DFT results

According to CHGNet 0.3.0 (machine-learned potential), Ca2Rh (Fm-3m) has a volume of 28.4 Å³/atom.
At the r2SCAN+rVV10 level, V5MoMn4 (P4/mmm) shows a volume of 12.1 Å³/atom.
According to r2SCAN+D3(BJ)-ATM, Ti4Mo (I4/m) has a volume of 16.6 Å³/atom.
At the DFT (PBEsol) level, UCoGe (Pnma) shows a volume of 16.2 Å³/atom.